First-principles data

- a-HfO2 (6.7 OH/nm²), reaction [C2H4S2]H* + HfCl4 → [C2H4S2]HfCl3* + HCl at a full inhibitor layer of 1,2-ethanedithiol (bound by ethanedithiol + OH* → C2H5S2* + H2O; 3.3 per nm²), less one molecule per cell,, slab cell with a surface area of 1.19 nm²: r²SCAN+rVV10 (remark: one patch of a glass that a learned potential made) Bader charge of the reacting S atom at the transition state -0.62 e, Bader charge of the reacting H atom at the transition state 0.34 e, Bader charge of the reacting Hf atom at the transition state 2.37 e, Bader charge of the reacting Cl atom at the transition state -0.41 e
- TiN(111), with a full layer of NH in the places of the next N, reaction Ru(dmbd)(CO)3 → Ru(dmbd)(CO)2* + CO (Ru(dmbd)(CO)3 = tricarbonyl(2,3-dimethylbutadiene)ruthenium), 0.93 nm² cell: RPBE//r²SCAN+rVV10 (remark: not checked against measurements; a product has no bond to the surface, and might desorb) reaction energy (from the separated reactants to the adsorbed products) 1.93 eV, reaction energy (from the separated reactants to the separated products) 1.82 eV, desorption energy of the gaseous product -0.11 eV